First-principles data

- CrO4Re [C2/m]: r²SCAN+U slope of ln(magnetic moment) vs. ln(volume) 0.97, inverse volume compressibility 244 GPa
- Mo6Ti2V [C2/m]: r²SCAN slope of ln(magnetic moment) vs. ln(volume) 16.7, inverse volume compressibility 217 GPa
- Gd2B5 [P21/c]: r²SCAN slope of ln(magnetic moment) vs. ln(volume) 0.02, inverse volume compressibility 126 GPa
- FeO12P4 [C2/c]: r²SCAN+U slope of ln(magnetic moment) vs. ln(volume) 0.08, inverse volume compressibility 38.7 GPa